Computed values

alpha-Al2O3 [R-3c], Ca on Al's site next to interstitial Cu, charge +1, spin 1/2, about C1 symmetry, nucleus: O with 4 Al at 1.88 to 2.09 Å and 1 Cu at 2.02 Å, 2.02 Å from the atom with the most spin by r²SCAN on HSE06 geometries → ¹⁷O quadrupolar coupling constant C_Q 1.71 MHz, Voronoi atomic spin population ρ 0.034 electrons